[HSE06 on r²SCAN geometries] amorphous InGaZnO4 of low density (5.53 g/cm³), Ga atom (bonded to 4 O; 2.74 Å from the defect) at interstitial H (charge -1; as a hydroxyl; nearest metals Ga at 2.4 Å, In at 2.6 Å, In at 2.7 Å, Ga at 2.7 Å and Ga at 2.9 Å) (remark: such values missed their lab check; a learned potential made the glass; metals trap two of the electrons, and in HSE06 such forms are almost never as stable as charge +1; the sign means little, as η is near 1): gallium-71 quadrupolar coupling C_Q = 13.4 MHz
[B2GP-PLYP-D3(BJ)//ωB97X-D3(BJ)] OAc⁻ formation from Rh(OAc)2 by gas-phase DEA with loss of neutral Rh(OAc) (remark: not checked against measurements): thermodynamic energy threshold E_thr at 0 K = 0.80 eV